{"compound": "IrFeSc4", "space_group": "P4/mmm, tetragonal", "method": "PET-OMat-S (machine-learned potential)", "atomic volume [Å³ per atom]": 20}
{"compound": "Al2Mo5C2N", "space_group": "R-3m, rhombohedral", "method": "DFT-PBEsol", "atomic volume [Å³ per atom]": 12}